Computed values

[r2SCAN+rVV10] Mg6SbAsN2 (Fm-3m): shear modulus = 75 GPa, Young's modulus = 178 GPa
[r2SCAN] Pt5SnBi (I4/mmm): shear modulus = 57 GPa, Young's modulus = 156 GPa
[r2SCAN] Ac2O2Te (I4/mmm): shear modulus = 33 GPa, Young's modulus = 86 GPa
[r2SCAN] GaAlN2 (F-43m): shear modulus = 121 GPa, Young's modulus = 303 GPa
[r2SCAN+rVV10] AgCuAl2Te4 (I-4): shear modulus = 21 GPa, Young's modulus = 57 GPa
[r2SCAN+U] NiAl3V4O16 (P-1): shear modulus = 70 GPa, Young's modulus = 174 GPa
[r2SCAN+rVV10] Hf2BiH (P4/nmm): shear modulus = 27 GPa, Young's modulus = 71 GPa
[r2SCAN+rVV10] Bi7Mg5Te16 (R3m): shear modulus = 17 GPa, Young's modulus = 44 GPa